DFT results

## OH-terminated β-Ga2O3(010) with 5.8 terminal and 5.8 bridging hydroxyls per nm², surface O atom (bonded to H and Ga, and to Ga of the adsorbate; 0.3 Å below the adsorbate-free surface's top heavy atom; one of 2 alike) beside the adsorbed product of the step O-GaMe2* → O-Ga(CH2)* + CH4 (earlier: GaMe3 binds at O-H and loses Me as CH4), coverage 0.73 per nm²
r2SCAN on r2SCAN+rVV10 geometries results
remark: the product may have lower forms
Bader charge of O (ground state): -1.28 e
Bader charge of O (with the core hole, counting its charge): -0.79 e

## α-cristobalite SiO2(101) with 4.9 single silanols per nm², surface O atom (bonded to Si, and to W of the adsorbate; 0.3 Å below the adsorbate-free surface's top heavy atom) beside the adsorbed product of the step O-WCl4* + AlMe3 → O-WMeCl3* + AlMe2Cl (earlier: WCl5 binds at O-H and loses Cl as HCl), coverage 0.61 per nm²
r2SCAN on r2SCAN+rVV10 geometries results
remark: the product may have lower forms
Bader charge of O (ground state): -1.31 e
Bader charge of O (with the core hole, counting its charge): -0.80 e

## bare h-La2O3(0001), O atom (bonded to H and C, and to La of the surface; donating an H bond to O) of intact adsorbed hexafluoroacetylacetone (enol), coverage 0.83 per nm²
r2SCAN on r2SCAN+rVV10 geometries results
remark: a little less sure, as it converged slowly
Bader charge of O (with the core hole, counting its charge): -0.76 e
adsorbate's gain of Bader electrons with the core hole (which overstates the charge transfer): 0.24